Simulation summary

PBE0 predicts that In3AlNP3 [Cm, #8] has a computed energy band gap of 1.1 eV.
r2SCAN meta-GGA predicts that ordered Nb0.5Ta0.5 [Cmmm, #65] has a N(E) within ~0.2 eV of EF of 1.359 states/eV per atom, a Fermi-surface average of vF of 5.507 10⁵ m/s, a ħω_p (directional average) of 8.723 eV and a ⟨ρλ⟩ (orientational average) of 4.238 10⁻¹⁶ Ω m².
optB88-vdW predicts that ordered Cs0.5Rb0.5AlS2 [C2, #5] has an E_f of -1.6 eV/atom.
PET-MAD-S 1.6 (machine-learned potential) gives Sn2GeSe3 [Cm, #8] a cell volume per atom of 27 Å³ per atom.